First-principles data

formula & symmetry & system & functional & remark & density of states N(E) averaged over approximately E$_{F}$ ± 0.4 eV [states/eV per atom] \\
\hline
Sc$_{2}$Ge$_{2}$Te$_{5}$ & P$\bar{3}$m1, no. 164 & P$\bar{3}$m1 ordering, 43% unlike pairs & LDA & doubtful & 0.195 \\
La$_{2}$Ni$_{7}$ & R$\bar{3}$m, no. 166 & - & WC & - & 0.920 \\